Simulation summary

Task: estimate the DFT-r2SCAN result for Y₁₂ScMg₄₅ in R3̄m, No. 166.
Answer: bulk elastic modulus 44 GPa

Task: estimate the r2SCAN, with faces that a learned potential relaxed and DFT didn't result for La3O in R-3c.
Answer: formation energy of a 5 nm nanoparticle from MLIP-relaxed slabs (no DFT relaxation) -1.276 eV atom⁻¹

Task: estimate the DFT-r2SCAN result for the Ca₃Al₂Ge₃O₁₂ garnet (100) surface (remark: may be polar).
Answer: γ_surf 1.58 J/m^2

Task: estimate the r2SCAN+rVV10 result for Ni₈In₄TaTe₈ in P6₃/mmc, No. 194.
Answer: E_form -0.25 eV atom⁻¹